Computed values

Compound	Symmetry	System	Theory	Remark	Result
TaNi₅ intermetallic	Cmmm	(100) surface plane, 3.6 Å film	DFT (r2SCAN)	-	density of states within about 0.2 eV of the Fermi energy 1.048 states/eV per atom
VCrRuGa intermetallic	F-43m	(110) surface plane, 6.3 Å film	DFT (PBEsol)	doubtful	surface energy per unit area 2.31 J/m2
MgLa2Co2	P4/mbm	-	PET-OMat-S (machine-learned potential)	-	lowest optical-branch frequency at the BZ center (negative for an imaginary mode) 41.73 cm-1
antiperovskite Co₃MgC	Pm-3m	point defect Cu(Mg), 12.5% Cu	HISS	doubtful: the cell isn't fully relaxed	density of states within about 0.4 eV of the Fermi energy 0.241 states/eV per atom; spin polarization near the Fermi level -73.51 %; total spin moment ms of the cell 44.87 μB; maximum atom-resolved spin moment 2.076 μB